Crystal, Space group, System, Theory, Remark, Result
AlN (aluminium nitride), -, "P replacing Al (PAl), net spin 1 μB at charge +1 and 0 μB at charge 0, in a metastable form at charge 0", HSE06, "one charge is never the lowest (negative U); the carrier changes its orbital on the way; one vibration describes it poorly; from an extrapolated curve; such barriers missed their lab check, and real ones can be far lower", "classical activation energy for electron capture at charge +1, from the CC diagram 0.01 eV; classical hole-capture energy barrier from the crossing of the configuration-coordinate curves, initial charge 0 0.79 eV"
the transition state of the gas-phase ligand exchange Rh(CH2CHCH2)(CO)2 + In(CH3)3 → Rh(CH3)(CO)2 + In(CH2CHCH2)(CH3)2, -, singlet path, ωB97X-D3(BJ), -, modulus of the imaginary frequency ω‡ 100 cm^-1; rhodium–indium interatomic distance for the additional bond joining the reactants 2.73 Å; MBO of the extra Rh–In bond between the two reactants 0.16; q_Hirshfeld (first reactant fragment) 0.12 e
amorphous Ga-Zn-O with Ga:Zn = 5:1, -, "Ga atom (with a share of the trapped electrons; neighbours O at 1.93, 1.95 and 1.97 Å; nearest metal Zn at 2.60 Å; 1.29 Å from the defect) at an O vacancy (charge 0; the missing O was bonded to 2 Ga and 1 Zn; nearest metals Ga at 1.3 Å, Zn at 1.8 Å, Ga at 2.4 Å, Ga at 2.9 Å and Zn at 3.5 Å)", r2SCAN, a learned potential made the glass, change in s-orbital occupation in the atomic sphere relative to the same atom in the defect-free structure 0.13
aqueous-phase [TeO(HO2)(OH)2]−, -, "seesaw, singlet, ligand bound by 1 O, protonated at O; ligand, in any protonation state: peroxide", ωB97M-V/SMD//B3LYP-D4 with no outer waters, -, intrinsic atomic orbital partial charge on tellurium 2.00 e; q_IAO(HO2 ligand) -0.76 e; O(oxo) IAO charge -1.11 e; average IAO charge per hydroxide ligand -0.56 e; IAO charge on the most positive H 0.399 e
the reaction MoCl5* + B* → MoCl4* + BCl* on Mo(321) precovered with 16.2 B per nm², -, 1.11 nm² cell, RPBE//rev-vdW-DF2, the search may have missed a lower arrangement of the layer; the clean surface was searched harder than the layer, "transition-state destabilization relative to the clean surface, both energies referenced to the gas (positive = less stable) 2.52 eV"
CaF2 (calcium difluoride), Fm-3m, "Na replacing Ca (NaCa), net spin 2 μB at charge +1 and 1 μB at charge 0", HSE06, -, (1+/0) thermodynamic transition level above the valence band edge 0.69 eV; (1+/0) thermodynamic transition level below the conduction band edge 8.75 eV
alpha-quartz silicon(IV) oxide, P3221, "Ga–As defect pair (GaSi–AsSi), charge -1, spin 1/2, about C1 symmetry", HSE06, this charge is never the stable one, integrated spin density summed over all As sites 0.38 electrons; integrated spin density summed over all Ga sites 0.01 electrons; integrated spin density summed over all O sites 0.61 electrons; integrated spin density summed over all Si sites 0.01 electrons
a-HfO2/ML-WSe2, -, Se atom (bonded to 3 W at 2.49 to 2.51 Å; 3.5 Å from the defect's centre; 1.4 Å into the monolayer WSe2 from the other interface) at a Se vacancy (charge -2; 1.6 Å into the monolayer WSe2 from the interface) in a stack, HSE06 ΔSCF on HSE06+D3(BJ) geometries, atoms' shifts narrowly missed their lab check; one small model of the interface, Se 3d core-level shift vs. the average line in pristine monolayer WSe2 -0.98 eV